When AlGa3N2Sb2 (space group Cm) is calculated with DFT-PBEsol, the average Al-site bond length (first coordination sphere) is 1.926 angstrom.
When InAlNSb (space group Cm) is calculated with DFT-PBE, the average Al-site bond length (first coordination sphere) is 1.847 angstrom.
We ran DFT-PBE on Al3As3N8 (space group Pm) and found that its average Al-site bond length (first coordination sphere) is 1.875 angstrom.
When Al2SSe2 (space group P3m1) (at 3 GPa) is calculated with PBE+D3(BJ) (remark: doubtful: the result may have an error that comes from the set-up or the analysis), the average Al-site bond length (first coordination sphere) is 2.470 angstrom.
We ran DFT (LDA) on Al6N2As3Sb (space group P3m1) (remark: doubtful: the result may have an error that comes from the set-up or the analysis) and found that its average Al-site bond length (first coordination sphere) is 2.247 angstrom.
We ran DFT-PBEsol on Al2NP (space group P3m1) (remark: doubtful: the result may have an error that comes from the set-up or the analysis) and found that its average Al-site bond length (first coordination sphere) is 2.119 angstrom.